Calculated properties

With PET-MAD-S 1.6 (machine-learned potential), we obtain for Nb2Ni3Co (R-3m, No. 166) (at 7.5 GPa) (remark: without LO-TO splitting) a highest zone-center phonon frequency of 400 cm⁻¹.
Calculations on Ta3Pd (Pm-3n, No. 223) with EAM (force field) (remark: without LO-TO splitting) yield a highest zone-center phonon frequency of 206 cm⁻¹.